Formula & Space group & Case & Theory & Remark & Result \\
\hline
ordered Hf2Zr0.5Ti0.5N2O3 & Cm & - & DFT (PBEsol) & - & mean atomic volume 13.5 Å³ per atom \\
GdFe2B2 & I4/mmm & (101) surface, 13.4 Å slab & DFT (PBEsol) & - & specific surface energy 2.62 J/m2 \\
CaCoCuGe2 & I-4m2 & neutral Ge-on-Co antisite, 25-atom cell, from the pure elements & HSE06 hybrid DFT & doubtful: it includes the strain energy of another functional's geometry & formation energy 0.37 eV \\
Lu2Zr2O7 & C2/m & - & HSE06 hybrid DFT & - & mean atomic volume 15.9 Å³ per atom \\
TaS2 & R-3m & Ge(S) center (site 1 of 2), 25% Ge doping & r²SCAN+rVV10 & - & cell length a 3.271 Å; length of lattice vector c 37.90 Å; avg. dopant–NN distance (3 neighbors) 2.806 Å; volume change per atom -0.780 % \\
ordered LaRh2Ga1.5Al0.5 & P-4m2 & Rh(Ga)⁰ center (5-fold site), 30-atom supercell & r2SCAN meta-GGA & - & density of states within about 0.4 eV of the Fermi energy 0.523 states/eV per atom \\
Hf2TiSiC4 & P3m1 & (11-20) surface, 6.8 Å film & optB88-vdW & - & conduction band minimum below the vacuum level 2.78 eV \\
Pt2In3 & P-3m1 & Cr(In) center (6-fold site), 1/18 substitution & DFT (PBEsol) & doubtful & substitutional energy 1.23 eV \\
NaPS3 & P21/m & Se(S) center (site 1 of 5), 1/24 substitution & r²SCAN0 & - & theoretical largest spacing between adjacent energy levels near the Fermi level 4.038 eV; theoretical energy of the lowest unoccupied state relative to the highest occupied state 4.038 eV \\
ThPtIn & P-62m & - & r²SCAN+SOC & - & density of states within about 0.2 eV of the Fermi energy 0.401 states/eV per atom \\
ScIn2GaN4 & R3m & Cd substituting for In (site 2 of 2), 1 in 8 & HSE06 hybrid DFT & doubtful: a missing or small moment may come from starting with too little spin, or none & theoretical largest spacing between adjacent energy levels near the Fermi level 2.065 eV; theoretical energy of the lowest unoccupied state relative to the highest occupied state 0.000 eV \\
valentinite (Sb2O3) & - & (001) surface, 8.1 Å slab & DFT (PBEsol) & - & specific surface energy 0.78 J/m2 \\